DFT results

DFT-HSE06 run on Ga2Al6N6AsP [Cm], +3% uniaxial strain parallel to [100] finished: theoretical E_gap = 0.2 eV
SCAN0 run on CsHgScF6 [P312] finished: theoretical E_gap = 6.4 eV
DFT-r2SCAN run on β-Zn2V2O7 [C2/m], -3% biaxial strain in the (001) plane finished: theoretical E_gap = 2.2 eV
DFT-r2SCAN run on Zn4InAlO7 [P63/mmc] finished: theoretical E_gap = 1.8 eV
r²SCAN+D3(BJ) run on W2MoSe4Te2 [P3m1] finished: theoretical E_gap = 0.9 eV
PBE0 run on LaScOSe2 [P4/nmm], on the lattice of LaInOSe2 finished: theoretical E_gap = 1.7 eV
DFT-PBEsol run on Nb2TaW6 [C2/m] finished: theoretical E_gap = 0.0 eV
r²SCAN+SOC run on C3H9Br2IS [C2/c], P = 4 GPa finished: theoretical E_gap = 2.3 eV
DFT-HSE06 run on VMoCu14 [Imm2], with the lattice vectors of VMoNi14 finished: theoretical E_gap = 0.0 eV
PBEsol+DMFT run on LuRuZn4 [F-43m] finished: theoretical E_gap = 0.0 eV
PBEsol+DMFT run on BaEr2CoO5 [Immm] (remark: 4f levels left out) finished: theoretical E_gap = 1.4 eV
r²SCAN+D3(BJ) run on S [C2/c], [010]–[001] shear strain: +1.5% finished: theoretical E_gap = 1.7 eV [experiment: unstrained S (orthorhombic, Fddd): band gap 2.6 eV]
DFT-PBEsol run on HfNbTaTiC4 [P-1] finished: theoretical E_gap = 0.0 eV
r²SCAN+D3(BJ)-ATM run on Ba2Si3O8 [P21], biaxial ε_∥ = -1.5%, (001) plane finished: theoretical E_gap = 5.3 eV
HSE06+D3 run on Ga5Al3TeSe7 [P3m1] finished: theoretical E_gap = 1.2 eV
DFT-HSE06 run on Zr2W2N3 [C2/m], +1.6% uniaxial strain parallel to [100] finished: theoretical E_gap = 0.0 eV
PBEsol+DMFT run on V2Mn2FeAl [Cmcm], with the lattice vectors of Nb2Mn2FeAl finished: theoretical E_gap = 0.0 eV
SCAN0 run on Ca2SnSiP4 [I-4], with the lattice vectors of Cd2SnSiP4 finished: theoretical E_gap = 3.2 eV
EV93 run on InTe2 [P-3m1], +1% biaxial strain parallel to (10-10), zero out-of-plane strain finished: theoretical E_gap = 0.0 eV
DFT-HSE06 run on Nb2GaC [R-3m], with the lattice vectors of V2GaC finished: theoretical E_gap = 0.0 eV
HSE06@PBE run on MgZn5S3Te3 [P3m1], +0.75% uniaxial strain parallel to [11-20] finished: theoretical E_gap = 1.3 eV
DFT-HSE06 run on Ni2Si [Pnma] finished: theoretical E_gap = 0.0 eV [experiment: band gap 0 eV (metallic, no gap)]
DFT-r2SCAN run on Zr2WRu3Si3 [Amm2], biaxial ε_∥ = +1.5%, (001) plane finished: theoretical E_gap = 0.0 eV
DFT-r2SCAN run on Hf2CoNiSi2Ge2 [Pm], ordering with Pm symmetry, 75% of pairs unlike finished: theoretical E_gap = 0.0 eV